r²SCAN gives ordered Hf₀.₅Zr₀.₅ (space group #123) (without spin polarization) a shear modulus of 39.8 GPa and a Young's modulus of elasticity of 105 GPa.
r²SCAN gives NiPd (space group #166) a shear modulus of 80 GPa and a Young's modulus of elasticity of 209 GPa.
r²SCAN+rVV10 gives SbO(PO4) (space group C2/c) a shear modulus of 51 GPa and a Young's modulus of elasticity of 131 GPa.
r²SCAN predicts that GdCoAl5 (space group P4/mmm) has a shear modulus of 78 GPa and a Young's modulus of elasticity of 186 GPa.
r²SCAN predicts that LaAl₅ (space group #191) has a shear modulus of 37 GPa and a Young's modulus of elasticity of 95 GPa.
r²SCAN+U gives MnSc₂O₄ (space group #227) a shear modulus of 68 GPa and a Young's modulus of elasticity of 179 GPa.
r²SCAN gives AgZnGa (space group #216) a shear modulus of 5 GPa and a Young's modulus of elasticity of 13 GPa.
r²SCAN gives O-Ti₂NbAl a shear modulus of 62 GPa and a Young's modulus of elasticity of 161 GPa.
r²SCAN+rVV10 predicts that La₂BiTe (space group #141) has a shear modulus of 30 GPa and a Young's modulus of elasticity of 77 GPa.
r²SCAN+U predicts that Bi₁₆Ni₇VO₄₈ (space group #12) has a shear modulus of 68 GPa and a Young's modulus of elasticity of 177 GPa.
r²SCAN predicts that HfMn₂ (space group #194) has a shear modulus of 85 GPa and a Young's modulus of elasticity of 191 GPa.
r²SCAN predicts that Zr₇GeO₁₆ (space group #1) has a shear modulus of 79 GPa and a Young's modulus of elasticity of 208 GPa.